{"compound": "TiNaCs2Cl6(110) surface", "space_group": "Fm-3m", "system": "film 7.3 angstroms in thickness", "method": "PET-OMat-S (machine-learned potential)", "surface energy per unit area [J m-2]": 0.2}
{"compound": "Ag2Au5(001) surface", "space_group": "C2/c", "system": "film 14.9 angstroms in thickness", "method": "MACE-MPA-0 (machine-learned potential)", "surface energy per unit area [J m-2]": 0.9}
{"compound": "BaAgBiSe3", "space_group": "P21/m", "system": "(010) surface, 8.5 Å film", "method": "HSE06", "surface energy per unit area [J m-2]": 0.4}
{"compound": "ZrGe3(001) surface", "space_group": "Cmcm", "system": "film 9.6 angstroms in thickness", "method": "GGA-PBEsol", "surface energy per unit area [J m-2]": 1.2}
{"compound": "Ti2Bi", "space_group": "I4/mmm", "system": "(100) surface, 4.1 Å film", "method": "HSE06", "remark": "doubtful: it includes the strain energy of another functional's geometry", "surface energy per unit area [J m-2]": 1.4}
{"compound": "ScAu2Al", "space_group": "Fm-3m", "system": "(110) surface, 11.5 Å film", "method": "PET-OMat-S (machine-learned potential)", "surface energy per unit area [J m-2]": 1.0}
{"compound": "V5RhPt4", "space_group": "P4/mmm", "system": "(110) surface, 7.6 Å film", "method": "PET-OMAD-S (machine-learned potential)", "surface energy per unit area [J m-2]": 2.9}
{"compound": "Al2InAs3(010) surface", "space_group": "Pmn2_1", "system": "film 12.4 angstroms in thickness", "method": "r²SCAN+rVV10", "surface energy per unit area [J m-2]": 0.7}
{"compound": "Sr3PdSn3Bi2", "space_group": "P-62m", "system": "(10-10) surface, 21.2 Å film", "method": "HSE06", "remark": "doubtful: it includes the strain energy of another functional's geometry", "surface energy per unit area [J m-2]": 0.4}
{"compound": "Mg2In3", "space_group": "R-3m", "system": "(0001) surface, 12.2 Å film", "method": "r²SCAN+rVV10", "surface energy per unit area [J m-2]": 0.7}
{"compound": "Ge3SiC4(010) surface", "space_group": "Cm", "system": "film 6.5 angstroms in thickness", "method": "LDA", "remark": "doubtful: it includes the strain energy of another functional's geometry", "surface energy per unit area [J m-2]": 1.1}
{"compound": "La2Y3", "space_group": "R-3m", "system": "(0001) surface, 14.5 Å film", "method": "HSE06", "remark": "doubtful: it includes the strain energy of another functional's geometry", "surface energy per unit area [J m-2]": 1.1}
{"compound": "LaCo2SiP", "space_group": "I4mm", "system": "(100) surface, 5.9 Å film", "method": "GGA-PBEsol", "surface energy per unit area [J m-2]": 1.7}
{"compound": "A-type Y2O3", "space_group": "P-3m1", "system": "(10-11) surface, 16.6 Å film", "method": "SevenNet-l3i5 (machine-learned potential)", "surface energy per unit area [J m-2]": 1.5, "experiment": "Y2O3 (cubic, Ia-3): mean surface energy 1.66 J/m² (surface enthalpy)"}
{"compound": "RbInPo", "space_group": "Cmcm", "system": "(110) surface, 8.9 Å film", "method": "r²SCAN", "surface energy per unit area [J m-2]": 0.4}
{"compound": "In5AuPd6(001) surface", "space_group": "Immm", "system": "film 20.5 angstroms in thickness", "method": "vdW-DF2", "remark": "doubtful: it includes the strain energy of another functional's geometry", "surface energy per unit area [J m-2]": 0.3}
{"compound": "ZnSrOTe(11-20) surface", "space_group": "P6_3mc", "system": "film 10.4 angstroms in thickness", "method": "r²SCAN", "surface energy per unit area [J m-2]": 0.5}
{"compound": "GaFe2Mn(010) surface", "space_group": "Immm", "system": "film 8.0 angstroms in thickness", "method": "GGA-PBEsol", "surface energy per unit area [J m-2]": 2.3}
{"compound": "Co2Cu5", "space_group": "C2/m", "system": "(100) surface, 8.2 Å film", "method": "GGA-PBEsol", "surface energy per unit area [J m-2]": 2.1}
{"compound": "FeYGe2(11-20) surface", "space_group": "R-3m", "system": "film 6.0 angstroms in thickness", "method": "r²SCAN", "remark": "not the ground state; doubtful", "surface energy per unit area [J m-2]": 1.1}
{"compound": "SnMn2F6(11-20) surface", "space_group": "P-31m", "system": "film 11.1 angstroms in thickness", "method": "HSE06", "surface energy per unit area [J m-2]": 0.2}
{"compound": "FeMnBaAs2(100) surface", "space_group": "I-4m2", "system": "film 3.9 angstroms in thickness", "method": "PET-OMat-S (machine-learned potential)", "surface energy per unit area [J m-2]": 0.8}
{"compound": "Ge5Si3C2(010) surface", "space_group": "Imm2", "system": "film 3.6 angstroms in thickness", "method": "GGA-PBEsol", "surface energy per unit area [J m-2]": 0.8}
{"compound": "Al3ZnNb2(10-10) surface", "space_group": "P6_3/mmc", "system": "film 13.3 angstroms in thickness", "method": "PET-MAD-S 1.6 (machine-learned potential)", "surface energy per unit area [J m-2]": 1.9}
{"compound": "L21 InAu2Gd(110) surface", "system": "film 7.3 angstroms in thickness", "method": "HSE06", "remark": "doubtful: it includes the strain energy of another functional's geometry", "surface energy per unit area [J m-2]": 1.0}
{"compound": "HfNiGe", "space_group": "P63mc", "system": "(11-20) surface, 8.1 Å film", "method": "TM", "remark": "doubtful: it includes the strain energy of another functional's geometry", "surface energy per unit area [J m-2]": 2.6}
{"compound": "ZnNb2Hf2(110) surface", "space_group": "I4/mmm", "system": "film 4.7 angstroms in thickness", "method": "HSEsol", "remark": "doubtful: it includes the strain energy of another functional's geometry", "surface energy per unit area [J m-2]": 2.1}
{"compound": "D023 MgAg3", "space_group": "I4/mmm", "system": "(100) surface, 10.2 Å film", "method": "HSE06", "remark": "doubtful: it includes the strain energy of another functional's geometry", "surface energy per unit area [J m-2]": 0.9}
{"compound": "HgSb2", "space_group": "I41/amd", "system": "(110) surface, 4.1 Å film", "method": "GGA-PBEsol", "surface energy per unit area [J m-2]": 0.2}
{"compound": "Ag5Pd2La4(100) surface", "space_group": "P2/m", "system": "film 14.8 angstroms in thickness", "method": "mBEEF", "remark": "doubtful: it includes the strain energy of another functional's geometry", "surface energy per unit area [J m-2]": 0.8}
{"compound": "Al2InPd8(100) surface", "space_group": "C2/m", "system": "film 12.9 angstroms in thickness", "method": "GGA-PBEsol", "surface energy per unit area [J m-2]": 1.9}
{"compound": "SnInCu2Pd2(100) surface", "space_group": "I4mm", "system": "film 5.6 angstroms in thickness", "method": "r²SCAN", "surface energy per unit area [J m-2]": 1.1}